Calculated properties

Compound & Space group & Theory & Calculated minimum direct band gap [eV] \\
\hline
CaNa2GeCl6 & R3 & HSE06 & 5.088 \\